Simulation summary

GGA-PBEsol gives Ba2NiO4 (I4/mmm, no. 139) a volume of 14.1 A^3/atom.